chalcopyrite CuAlS₂, substitutional tellurium impurity at the aluminum site, sublattice concentration 1/8
functional: r²SCAN
ΔE_sub: 5.12 eV